Computed values

Task: estimate the PBEsol+D3(BJ) result for tetragonal ordered Rb0.5Li0.5Cl (space group P4/nmm).
Answer: mean electron mass 0.41 electron masses

Task: estimate the HSE06 result for trigonal SrCaNBr (space group P-3m1) (remark: doubtful).
Answer: mean electron mass 0.74 electron masses

Task: estimate the MS2 result for tetragonal gallium aluminum nitride (GaAl2N3) (space group I-4m2) (-3% equibiaxial strain in (001), other strain components zero).
Answer: mean electron mass 0.37 electron masses

Task: estimate the TASK result for monoclinic lutetium silver selenide (LuAgSe2) (space group P2/m).
Answer: mean electron mass 0.27 electron masses

Q: What does HSE06 give for rhombohedral LuIn3C6N12 (space group R3)?
A: The mean electron mass is 0.85 electron masses.

Q: What does LDA give for Tl2CaF4 (space group I4/mmm)?
A: The mean electron mass is 0.49 electron masses.

Q: What does SCAN+rVV10 give for tetragonal ordered Ag2S0.5Se0.5 (space group P4mm)?
A: The mean electron mass is 0.18 electron masses.

Task: estimate the AM05 result for orthorhombic Be2Zn2STe3 (space group Pmm2).
Answer: mean electron mass 0.27 electron masses

Task: estimate the r2SCAN result for monoclinic ordered GeSe0.75S0.25 (space group Cm).
Answer: mean electron mass 0.28 electron masses

Task: estimate the r2SCAN+D3(BJ) result for orthorhombic H5NI2 (space group Imm2).
Answer: mean electron mass 0.35 electron masses

Q: What does PBEsol give for tetragonal zinc indium gallium telluride (ZnInGaTe4) (space group I-4) (remark: doubtful)?
A: The mean electron mass is 0.09 electron masses.

Task: estimate the vdW-DF-C09 result for monoclinic Li2ZnSiS2Te2 (space group C2) (remark: doubtful).
Answer: mean electron mass 0.32 electron masses

Task: estimate the rev-vdW-DF2 result for monoclinic ordered WS1.5Te0.5 (space group Pm) (remark: doubtful).
Answer: mean electron mass 0.56 electron masses

Q: What does HLE17 give for rhombohedral Mg2Cd3S4Te (space group R3m)?
A: The mean electron mass is 0.26 electron masses.

Q: What does r2SCAN give for orthorhombic iridium gallium sulfide (IrGaS) (space group Pmn2_1)?
A: The mean electron mass is 0.57 electron masses.

Q: What does PBEsol give for tetragonal lithium mercury iodide (Li2HgI4) (space group P-42m)?
A: The mean electron mass is 0.24 electron masses.

Q: What does r2SCAN give for orthorhombic CaSc2O4 (calcium scandium oxide) (space group Cmcm)?
A: The mean electron mass is 0.88 electron masses.

Task: estimate the PBEsol result for rhombohedral tin hafnium oxide (SnHfO3) (space group R3m).
Answer: mean electron mass 0.38 electron masses

Task: estimate the HSE06 result for monoclinic Sn3Si6C (space group Cm).
Answer: mean electron mass 0.26 electron masses

Task: estimate the LDA result for orthorhombic magnesium mercury zinc oxide (MgHgZn2O4) (space group Pmm2) (remark: doubtful: the gap is so narrow that the bands may be inverted).
Answer: mean electron mass 0.10 electron masses

Task: estimate the r2SCAN result for trigonal beryllium cadmium mercury selenide (BeCdHgSe3) (space group P3m1).
Answer: mean electron mass 0.09 electron masses

Task: estimate the TASK result for orthorhombic ordered ZnSe0.25Te0.75 (space group Amm2).
Answer: mean electron mass 0.18 electron masses

Task: estimate the PBEsol result for ScRhZn4 (space group F-43m).
Answer: mean electron mass 1.74 electron masses

Q: What does r2SCAN+D3(BJ) give for monoclinic NaLiBF5 (space group C2/c)?
A: The mean electron mass is 0.66 electron masses.

Task: estimate the PBEsol result for monoclinic calcium niobium oxide (Ca3Nb2O8) (space group C2/m).
Answer: mean electron mass 1.69 electron masses

Q: What does optB86b-vdW give for orthorhombic yttrium scandium gallium nitride (YSc2GaN4) (space group Cmmm)?
A: The mean electron mass is 0.24 electron masses.

Q: What does r2SCAN give for monoclinic BaAg2GeS2Te2 (space group C2)?
A: The mean electron mass is 0.56 electron masses.

Task: estimate the optB88-vdW result for monoclinic Sr2YSbO6 (space group C2/m).
Answer: mean electron mass 0.56 electron masses

Q: What does AK13 give for tetragonal ordered AlP0.25As0.75 (space group I-42m)?
A: The mean electron mass is 0.39 electron masses.

Task: estimate the PBEsol result for trigonal sodium lithium magnesium telluride (NaLiMgTe2) (space group P3m1).
Answer: mean electron mass 0.18 electron masses

Task: estimate the MS2 result for orthorhombic Mg2In2IBr3Cl2 (space group Fmmm).
Answer: mean electron mass 0.32 electron masses

Task: estimate the r2SCAN result for Sc4InAl2N7 (space group R3m).
Answer: mean electron mass 0.51 electron masses